First-principles data

compound, space group, case, functional, remark, maximum zone-center phonon frequency (no LO-TO splitting) [cm⁻¹]
Sr2ScTaO6, P4/mmm, -, DFT-PBEsol, without LO-TO splitting, 845
SrAgRhH6, F-43m, on the lattice of CaAgRhH6, DFT-PBEsol, without LO-TO splitting, 1902
rhombohedral AlNiF6, R-3, at the lattice parameters of CrNiF6, DFT-PBEsol, without LO-TO splitting, 614
tetragonal cadmium gallate, P-42m, +2.4% biaxial (001) strain at constant perpendicular cell length, DFT-PBEsol, without LO-TO splitting, 638
cubic CsLiSeO4, F-43m, -, r2SCAN+D4, without LO-TO splitting, 916
tetragonal HfRu2B2, I4/mmm, 8 GPa, DFT-r2SCAN, without LO-TO splitting, 580
cubic Be4S3O, P-43m, -, DFT-r2SCAN, without LO-TO splitting, 713
orthorhombic Ag2PbSeTe2, Cmc2_1, -, PET-OMat-S (machine-learned potential), without LO-TO splitting, 143